At the r2SCAN level, Se-doped NiSi(101)/Si(111) interface (Se on Si site) (impurity sheet density 1.95×10¹⁴ cm⁻²) (remark: an idealized interface; this method failed its lab check) shows an E_seg (from bulk Si) of -2.61 eV, a segregation energy from bulk NiSi of -2.41 eV, an energy to move the dopant from the silicon interior to the NiSi interior of -0.19 eV and a dopant-induced shift of the electron Schottky barrier of -0.13 eV. According to r2SCAN with HSE06 band edges, PdSb2 on α-Ga2O3(0001) (remark: this method failed its lab check) has an electron barrier height of 1.90 eV and a hole barrier height of 2.72 eV. At the r2SCAN+rVV10 level, the hexagonal NiSb(101̄0)/tetragonal HfSiS(001) interface shows an interfacial work of separation of 0.33 J m⁻², a shortest nearest-neighbour distance across the interface of 2.92 Å and a work function difference (NiSb minus HfSiS) of -0.02 eV. According to r2SCAN+rVV10 with HSE06 band edges, Pnma GdAlO3(001) on F-43m GaSb(110) (remark: 4f levels left out) has a VBM of GdAlO₃ relative to GaSb of -3.23 eV and a CBM of GdAlO₃ relative to GaSb of 2.99 eV. At the r2SCAN+rVV10 level, the orthorhombic NiSi(111)/monoclinic Li₃TaO₄(001) interface (remark: this method failed a lab check: work of separation) shows an interfacial work of separation of 1.28 J m⁻². According to r2SCAN+rVV10, the rhombohedral Sb₂Te₃(0001)/tetragonal CaWO₄(001) interface has an interfacial work of separation of 0.27 J m⁻², a shortest nearest-neighbour distance across the interface of 3.21 Å and an interface dipole Δ of -0.16 eV. At the r2SCAN+rVV10 with HSE06 band edges level, orthorhombic ZnSiN₂(100)/orthorhombic Ca₂Sn(101) shows a VBM of ZnSiN₂ relative to Ca₂Sn of -2.46 eV and a CBM of ZnSiN₂ relative to Ca₂Sn of 2.04 eV. At the r2SCAN+rVV10 level, RuAl(110)/Si-terminated W₅Si₃(110) (W5Si3 structure) (remark: this method failed its lab check) shows an interfacial work of separation of 4.01 J m⁻², an adhesion work (no more than twice the surface energy of the metal) of 4.01 J m⁻² and an equilibrium wetting angle θeq of 61 °.